Computed values

We ran r2SCAN+U on LiAc2CoO6 (I4/mmm) and found that its cell volume per atom is 11.8 Å³ per atom.